Simulation summary

CdHgZn2Te4 (P-42m) by HSE06 -> E_form -0.52 eV/atom